Computed values

crystal & system & theory & remark & result \\
\hline
monoclinic (P21/c) Hf0.5Zr0.5O2 with Zn on 6.25% of the cation sites and W on 6.25% of the cation sites & stress-free, one quasi-random Hf14Zr14Zn2W2O64 cell & HSE06 on r2SCAN+rVV10 geometries & not checked against measurements & calculated band gap (counting any defect levels) 3.95 eV \\
the reaction Ti(C6H6)2* → Ti(cyclo[CCHCHCHCHCH])(C6H6)* + H* on Si-terminated C54-TiSi2(111) precovered with 7.7 CH3 per nm² & 1.82 nm² cell & harmonic transition-state theory on RPBE//rev-vdW-DF2 & the surface itself rearranges; the layer rearranges into a higher form than its reference, and a lower one may exist; the barrier may be too low, as DFT didn't follow the whole path; may be too fast, as any rise to the separated fragments isn't counted & log10 of the reaction probability per collision from the gas (300 °C, if the layer doesn't block it) -46.0 \\